Calculated properties

1. amorphous Al<sub>2</sub>O<sub>3</sub> with 7.2 OH/nm², Mo(CO)6 adsorbed on a full inhibitor layer of trimethoxy(phenyl)silane (bound by SiPh(OMe)3 + H* → SiC8H11O2* + CH4O; 1.8 per nm²), 1.11 nm² of surface per supercell: transition-state theory on r²SCAN+rVV10 (remark: not checked against measurements; one patch of a glass that a learned potential made; the slab has a lower form; with estimated vibrations) Arrhenius activation energy for molecular desorption (250 °C) 0.50 eV, log10 of the frequency factor for molecular desorption in s⁻¹ at 250 °C 16.4, log10 of the molecular desorption rate constant in s⁻¹ at 150 °C 10.5, log10 of the molecular desorption rate constant in s⁻¹ at 250 °C 11.6, log10 of the molecular desorption rate constant in s⁻¹ at 350 °C 12.4
2. amorphous HfO<sub>2</sub> with 6.7 OH/nm², trimethylgallium adsorbed on a full inhibitor layer of butanethiol (bound by BuSH + OH* → C4H9S* + H2O; 3.3 per nm²), 1.19 nm² of surface per supercell: transition-state theory on HSE06-D3(BJ)//r²SCAN+rVV10 (remark: not checked against measurements; one patch of a glass that a learned potential made; with estimated vibrations) Arrhenius activation energy for molecular desorption (250 °C) 1.02 eV, log10 of the molecular desorption rate constant in s⁻¹ at 150 °C 7.8, log10 of the molecular desorption rate constant in s⁻¹ at 250 °C 10.1, log10 of the molecular desorption rate constant in s⁻¹ at 350 °C 11.7
3. amorphous WO<sub>3</sub> with 4.1 × 10¹⁴ OH/cm² (model of W native oxide), MoO2Cl2 adsorbed on a full inhibitor layer of butylphosphonic acid (bound by BuPO3H2 + OH* → PC4H10O3* + H2O; 1.4 per nm²), less one molecule per cell,, 1.46 nm² of surface per supercell: transition-state theory on HSE06-D3(BJ)//r²SCAN+rVV10 (remark: not checked against measurements; one patch of a glass that a learned potential made; with estimated vibrations) Arrhenius activation energy for molecular desorption (400 °C) 0.91 eV, log10 of the molecular desorption rate constant in s⁻¹ at 250 °C 9.1, log10 of the molecular desorption rate constant in s⁻¹ at 400 °C 11.1, log10 of the molecular desorption rate constant in s⁻¹ at 550 °C 12.3
4. clean (110) facet of Mo, Mo(CO)6 adsorbed on a full inhibitor layer of diethyl sulfide (bound by Et2S → C2H5S* + C2H5*; 2.6 per nm²), less one molecule per cell,, 1.54 nm² of surface per supercell: transition-state theory on rev-vdW-DF2//r²SCAN+rVV10 (remark: not checked against measurements; the adsorbed molecule has taken so much charge that it has all but reacted; the inhibitors move aside, over an unknown barrier; the reference layer relaxed to a lower form; with estimated vibrations) Arrhenius activation energy for molecular desorption (250 °C) 3.64 eV, log10 of the molecular desorption rate constant in s⁻¹ at 150 °C -22.8, log10 of the molecular desorption rate constant in s⁻¹ at 250 °C -14.5, log10 of the molecular desorption rate constant in s⁻¹ at 350 °C -8.9
5. hexagonal La<sub>2</sub>O<sub>3</sub>(0001) surface with a hydroxyl density of 10.0 OH/nm², RuO4 adsorbed, 1.20 nm² of surface per supercell: transition-state theory on r²SCAN+rVV10 (remark: not checked against measurements; an electron probably moves on adsorption; its electronic state is in doubt; the slab has a lower form; the surface has many forms, and lower ones may exist) Arrhenius activation energy for molecular desorption (250 °C) 0.95 eV, log10 of the frequency factor for molecular desorption in s⁻¹ at 250 °C 16.2, log10 of the molecular desorption rate constant in s⁻¹ at 150 °C 4.8, log10 of the molecular desorption rate constant in s⁻¹ at 250 °C 7.0, log10 of the molecular desorption rate constant in s⁻¹ at 350 °C 8.4, log10 of the molecular desorption rate constant in s⁻¹ at 450 °C 9.5
6. α-cristobalite SiO2(101) with 4.9 single silanols per nm², Mo(CO)6 adsorbed, 1.63 nm² cell: transition-state theory on HSE06-D3(BJ)//r²SCAN+rVV10 (remark: not checked against measurements) Arrhenius activation energy for molecular desorption (250 °C) 0.50 eV, log10 of the molecular desorption rate constant in s⁻¹ at 150 °C 10.7, log10 of the molecular desorption rate constant in s⁻¹ at 250 °C 11.9, log10 of the molecular desorption rate constant in s⁻¹ at 350 °C 12.6, log10 of the molecular desorption rate constant in s⁻¹ at 450 °C 13.1
7. clean (111) facet of Cu, tricarbonyl(trimethylenemethane)ruthenium adsorbed on a full inhibitor layer of (dimethylamino)dimethyl(octyl)silane (bound by SiMe2(nOct)(NMe2) → SiC12H28N* + ½ H2; 1.3 per nm²), 1.48 nm² of surface per supercell: transition-state theory on r²SCAN+rVV10 (remark: not checked against measurements; with estimated vibrations) Arrhenius activation energy for molecular desorption (250 °C) 0.47 eV, log10 of the frequency factor for molecular desorption in s⁻¹ at 250 °C 17.6, log10 of the molecular desorption rate constant in s⁻¹ at 150 °C 11.9, log10 of the molecular desorption rate constant in s⁻¹ at 250 °C 13.0
8. clean (110) facet of W, bis(tert-butylimido)bis(dimethylamido)molybdenum adsorbed on a full inhibitor layer of aniline (bound by aniline → C6H6N* + ½ H2; 2.7 per nm²), 1.48 nm² of surface per supercell: transition-state theory on rev-vdW-DF2//r²SCAN+rVV10 (remark: not checked against measurements; with estimated vibrations) Arrhenius activation energy for molecular desorption (250 °C) 0.80 eV, log10 of the molecular desorption rate constant in s⁻¹ at 150 °C 10.2, log10 of the molecular desorption rate constant in s⁻¹ at 250 °C 12.0